When Sc3Rh4Cu in R-3m is calculated with r2SCAN, the formation energy of the most stable exchange antisite pair is 0.08 eV.
We ran r2SCAN+rVV10 on Sn₂Mg₂Sb₃P in C2 (elements: metals) and found that its formation energy of the most stable exchange antisite pair is 0.64 eV.
We ran r2SCAN on AlNi₂Ca in P6₃/mmc and found that its formation energy of the most stable exchange antisite pair is 0.85 eV.
We ran r2SCAN on L12 Ni₃Ge and found that its formation energy of the most stable exchange antisite pair is 1.72 eV.
When Os₃Si in P4/mmm is calculated with r2SCAN, the formation energy of the most stable exchange antisite pair is 1.95 eV.
When HoNaTe₂ in R3̄m (elements: metals) is calculated with r2SCAN+rVV10, the formation energy of the most stable exchange antisite pair is 1.11 eV.
When Sc₂CuKSe₄ in Cmcm is calculated with r2SCAN+rVV10, the formation energy of the most stable exchange antisite pair is 1.93 eV.
We ran r2SCAN on Fe₅Si in Immm (elements: metals) and found that its formation energy of the most stable exchange antisite pair is -0.08 eV.
We ran r2SCAN+rVV10 on Ga₂Hg₅Se₈ in I4̄m2 and found that its formation energy of the most stable exchange antisite pair is 0.02 eV.
We ran r2SCAN+rVV10 on ZrAsTe in Immm and found that its formation energy of the most stable exchange antisite pair is 1.08 eV.
When Sc2GeO5 in C2/c (elements: metals) is calculated with r2SCAN, the formation energy of the most stable exchange antisite pair is 0.92 eV.
When CdPtZr in P6₃/mmc is calculated with r2SCAN, the formation energy of the most stable exchange antisite pair is 1.38 eV.
When Au₆YSi₂ in P4/mmm is calculated with r2SCAN, the formation energy of the most stable exchange antisite pair is 0.61 eV.
We ran r2SCAN on Zr3Co8Al in R3m and found that its formation energy of the most stable exchange antisite pair is -0.09 eV.
When stannite CdCu₂GeSe₄ in I4̄2m is calculated with HSE06, the formation energy of the most stable exchange antisite pair is 0.33 eV.
When Ba₂Sb₃ in P2₁/c is calculated with r2SCAN+rVV10, the formation energy of the most stable exchange antisite pair is 2.11 eV.
When Al₂MgGe₂ in P3̄m1 is calculated with r2SCAN, the formation energy of the most stable exchange antisite pair is 1.09 eV.
When NiZrSi₂ in Pbam (elements: metals) is calculated with r2SCAN, the formation energy of the most stable exchange antisite pair is 1.51 eV.
We ran r2SCAN on PrZn11 in I41/amd and found that its formation energy of the most stable exchange antisite pair is 3.55 eV.
We ran r2SCAN on BiAg₃Te₃ in R3̄ (remark: another defect is cheaper) and found that its formation energy of the most stable exchange antisite pair is 0.91 eV.
We ran r2SCAN on Co₃Fe₂ in I4/mmm and found that its formation energy of the most stable exchange antisite pair is 0.42 eV.
When BaMg5Ge2 in Immm is calculated with r2SCAN, the formation energy of the most stable exchange antisite pair is 2.27 eV.
When ordered Ga₀.₂₅Al₀.₇₅As in I4̄3m is calculated with r2SCAN, the formation energy of the most stable exchange antisite pair is 0.00 eV.
We ran r2SCAN on Fe₄Mn in Fmmm and found that its formation energy of the most stable exchange antisite pair is -0.12 eV.
When AgSb2Te4 in R-3m is calculated with r2SCAN+rVV10, the formation energy of the most stable exchange antisite pair is 0.64 eV.
We ran r2SCAN on AlGa₃Pd₉Mn₃ in P4/mmm and found that its formation energy of the most stable exchange antisite pair is -0.38 eV.
We ran r2SCAN+rVV10 on Sn₃SrTe₄ in R3̄m (elements: metals) and found that its formation energy of the most stable exchange antisite pair is -0.13 eV.
We ran r2SCAN+rVV10 on PtLa₄Se₃ in Cmmm (remark: another defect is cheaper) and found that its formation energy of the most stable exchange antisite pair is 7.09 eV.
When InFe₁₄Si in P4/mmm is calculated with r2SCAN, the formation energy of the most stable exchange antisite pair is -0.68 eV.
When Fe13Co3 in Pm-3m (elements: metals) is calculated with r2SCAN, the formation energy of the most stable exchange antisite pair is -0.18 eV.
When ordered GaAs₀.₇₅P₀.₂₅ in P4̄3m (elements: metals) is calculated with r2SCANh, the formation energy of the most stable exchange antisite pair is 2.91 eV.
We ran r2SCAN on InMoHf₂ in P4/mmm and found that its formation energy of the most stable exchange antisite pair is 1.22 eV.